PET-OMat-S (machine-learned potential) gives trigonal Co3Pt2Si4 (P3m1) a formation energy of -0.30 eV per atom.
DFT-PBEsol predicts that cubic IrMoTaMn (P-43m) has a formation energy of -0.17 eV per atom.
DFT (r2SCAN) predicts that hexagonal SnMn3 (P63/mmc) (remark: doubtful) has a formation energy of -0.04 eV per atom.
optPBE-vdW predicts that tetragonal CoPt3V4 (P4/mmm) (remark: doubtful: it includes the strain energy of another functional's geometry) has a formation energy of -0.25 eV per atom.
hybrid DFT (HSE06) predicts that tetragonal Sn2In6Ba (P4/mmm) has a formation energy of -0.16 eV per atom.
MS2 predicts that monoclinic ZrTeSe4 (C2/m) (remark: doubtful: it includes the strain energy of another functional's geometry) has a formation energy of -0.71 eV per atom.
RPA@r2SCAN gives trigonal CaH2Se2 (P-3m1) a formation energy of -0.85 eV per atom.
DFT-PBEsol gives hexagonal Ge2Si (P63/mmc) a formation energy of 0.34 eV per atom.
PET-MAD-S 1.6 (machine-learned potential) gives tetragonal HfBa2Se4 (I4/mmm) a formation energy of -2.06 eV per atom.
DFT (LDA) gives monoclinic As6S2Te7 (C2/m) (remark: doubtful: it includes the strain energy of another functional's geometry) a formation energy of -0.05 eV per atom.
TM predicts that Au2HgSiS3Se (Cm) has a formation energy of -0.18 eV per atom.
hybrid DFT (HSE06) gives orthorhombic Ni5Si (Pmmn) (spins ferromagnetic) (remark: doubtful: it includes the strain energy of another functional's geometry) a formation energy of -0.28 eV per atom.
DFT (r2SCAN) predicts that trigonal TiHf2SiC4 (P3m1) (P3m1 order with 30% unlike pairs) has a formation energy of -0.34 eV per atom.
DFT (LDA) gives triclinic C20H8F2Mn2O8S2 (P-1) a formation energy of -0.45 eV per atom.
DFT (r2SCAN) predicts that rhombohedral AgSr2O2Cl (R-3m) has a formation energy of -2.31 eV per atom.
LAK predicts that orthorhombic W2B3 (Imm2) (remark: doubtful: it includes the strain energy of another functional's geometry) has a formation energy of -0.25 eV per atom.
DFT (LDA) predicts that tetragonal Ni5PdPtMn (P4/mmm) has a formation energy of 0.01 eV per atom.
DFT-PBEsol predicts that rhombohedral indium gallium zinc oxide (R3m) has a formation energy of -1.73 eV per atom.
DFT-PBEsol gives La4Pt3Zn (Pmm2) a formation energy of -0.90 eV per atom.
DFT (r2SCAN) predicts that orthorhombic nickel monophosphide (Cmcm) has a formation energy of -0.42 eV per atom.
PET-OMat-S+D3(BJ) (machine-learned potential) predicts that tetragonal AgYSe2 (P-421m) has a formation energy of -1.25 eV per atom.
DFT (LDA) predicts that trigonal SnTiS2Se2 (P-3m1) (remark: doubtful: it includes the strain energy of another functional's geometry) has a formation energy of -0.81 eV per atom.
rVV10 predicts that PSnF7 (P-1) has a formation energy of -2.56 eV per atom.
MACE-MPA-0 (machine-learned potential) predicts that orthorhombic NiFe7 (Cmmm) has a formation energy of 0.00 eV per atom.